Calculated properties

## Y3Pd2Ge3 [Cmcm]
r2SCAN results
computed electronic band gap: 0.00 eV

## O5V2(001) slab [No. 62]
r2SCAN results
surface energy per unit area: 0.09 J/m^2

## BaBe2O4Zn [No. 190]
HSE06 results
computed smallest direct gap: 4.37 eV

## GaCrO3 [C2/c]
r2SCAN results
equilibrium crystal shape (ECS) elongation: 1
equilibrium morphology flatness: 1.378
fraction of the Wulff shape covered by the predominant {hkl} family: 24 %
mean surface energy of the equilibrium morphology: 1.55 J/m^2
E_f of a 5 nm nanoparticle: -2.119 eV per atom
sphericity of the equilibrium crystal shape: 0.92